First-principles data

Ge3NbO8 (Cmmm)
functional: GGA-PBEsol
formation energy: -1.56 eV/atom

Cd5Al2 (C2/c)
functional: SCAN
remark: doubtful: it includes the strain energy of another functional's geometry
formation energy: 0.12 eV/atom

MnAlB (C2/m)
functional: GGA-PBEsol
formation energy: -0.35 eV/atom

MoCu (R-3m)
functional: GGA-PBEsol
formation energy: 0.34 eV/atom

Sc5Ga4 (C2/m)
functional: GGA-PBEsol
formation energy: -0.55 eV/atom

TaMnPd6 (P4/mmm)
functional: GGA-PBEsol
formation energy: -0.41 eV/atom

Fe3AlGe2 (P6/mmm), spins ferromagnetic
functional: rMS-RPBEl
remark: doubtful: it includes the strain energy of another functional's geometry
formation energy: -0.19 eV/atom

ZnPbMg$_2$Te$_4$ (Pm, no. 6)
functional: DFT-LDA
formation energy: -0.50 eV/atom

AlGa$_4$BAs$_6$ (P3m1, no. 156)
functional: SevenNet-0 (machine-learned potential)
formation energy: -0.22 eV/atom

Tl6AlGaPtO8 (F-43m)
functional: GGA-PBEsol
formation energy: -1.18 eV/atom

AuSbO$_2$ (P6$_3$/mmc, no. 194)
functional: optPBE-vdW
formation energy: -0.76 eV/atom

Ga3In2SbN3As3 (P31m)
functional: GGA-PBEsol
formation energy: -0.04 eV/atom

ordered Hf$_{0.5}$Ti$_{0.5}$Tl$_2$Al$_3$ (I-42m, no. 121)
functional: HSE
formation energy: 0.02 eV/atom

ReMoTa$_2$ (Fm-3m, no. 225)
functional: RPA@r2SCAN
formation energy: -0.36 eV/atom

orthorhombic caesium lead bromide
functional: vdW-DF-cx
remark: doubtful: it includes the strain energy of another functional's geometry
formation energy: -1.67 eV/atom

RbK2P (Pm-3m)
functional: HSE
remark: doubtful: it includes the strain energy of another functional's geometry
formation energy: 0.04 eV/atom

BeHg$_4$Se$_2$Te$_3$ (R3m, no. 160)
functional: HSE
remark: doubtful: it includes the strain energy of another functional's geometry
formation energy: -0.25 eV/atom

Ti2WB2 (P4/mbm)
functional: rev-vdW-DF2
remark: doubtful: it includes the strain energy of another functional's geometry
formation energy: -0.68 eV/atom

KO2I (C2/c)
functional: AM05
remark: doubtful: it includes the strain energy of another functional's geometry
formation energy: -0.78 eV/atom

AgSn (Cmmm)
functional: DFT-LDA
remark: doubtful: it includes the strain energy of another functional's geometry
formation energy: 0.12 eV/atom

Al$_3$Cu$_2$Rh (P-3m1, no. 164)
functional: PET-OMat-S (machine-learned potential)
formation energy: -0.51 eV/atom

Cu$_2$Ta (Fmmm, no. 69)
functional: mBEEF
remark: doubtful: it includes the strain energy of another functional's geometry
formation energy: 0.10 eV/atom

Ga$_2$InScO$_6$ (Imm2, no. 44)
functional: r²SCAN
formation energy: -2.45 eV/atom

RhCrZr$_2$ (Cmmm, no. 65)
functional: MACE-MPA-0 (machine-learned potential)
formation energy: -0.33 eV/atom